Simulation summary

orthorhombic SnSe (space group Pnma) by DFT-HSE06 => computed direct gap Eg^dir 1.30 eV, computed E_gap with SO coupling 1.01 eV; vs experiment: smallest direct gap = 1.3 eV, band gap = 0.9 eV (Pnma, indirect)
Hf31CaC16N16 (space group Cm) by DFT-r2SCAN => mass density 12.82 g/cm3, decomposition energy (negative if stable) 17 meV per atom, atomization energy per atom 7.76 eV/atom, density of states at the Fermi level 0.18 per eV per atom
TiGaLiO4 (space group R3) by a learned potential, on a structure that the potential relaxed and DFT didn't => V_MLIP (MLIP-relaxed geometry, not DFT-relaxed) 12.96 Å^3/atom, MLIP formation energy (MLIP-relaxed structure, no DFT relaxation) -2.691 eV/atom, machine-learned force field energy above the hull of competing phases (MLFF-optimised geometry, not optimised by DFT) 79 meV per atom
Bi7Cu8GaP16Se48 (space group C2) by HSE06+D3 => mass density 5.68 g/cm3
VCdKO4 (space group Cmcm) by DFT-r2SCAN => shear elastic modulus 30 GPa, elastic modulus 79 GPa
Ag9Pt6F2 (space group P-31m) by DFT-r2SCAN => formation energy per atom -0.28 eV/atom
Au2Os2TaTi2 (space group I4/mmm), (001) slab by DFT-r2SCAN => electron work function 4.97 eV
Ba4Sb2Te (space group Pnma) by r2SCAN+rVV10 => formation energy per atom -1.49 eV/atom
Pd7Fe (space group I4/mmm), (114) slab by DFT-r2SCAN => E_surf 1.59 J/m2
Cs2RbBi2Ta3O12 (space group Cm) by r2SCAN+rVV10 => formation energy per atom -2.44 eV/atom
ReWC (space group P6_3mc) by DFT-r2SCAN => mass density 17.66 g/cm3, decomposition energy (negative if stable) 132 meV per atom, atomization energy per atom 7.69 eV/atom, density of states at the Fermi level 0.65 per eV per atom
LaTeI (space group Pnma) by DFT-r2SCAN => ε_elec from r2SCAN 6.37
HgLi2Cl4 (space group Cmmm) by r2SCAN+rVV10 => shear elastic modulus 13 GPa, elastic modulus 34 GPa
Al2BeCuGeAs3S2 (space group C222), carriers: holes by HSE06 with spin-orbit coupling where it matters, averaged at 300 K, over all directions => ⟨mh*⟩ (HSE06) 0.67 m0
La3SnN (space group Pm-3m) by DFT-r2SCAN => magnetic moment 0.00 μB per atom
PtN2 (space group Pa-3), (100) slab by r2SCAN+rVV10 (remark: a learned potential puts a cut that couldn't be used 0.27 J/m² lower) => electron affinity (semilocal DFT) 3.98 eV, depth of the valence band maximum below the vacuum level in semilocal DFT 5.72 eV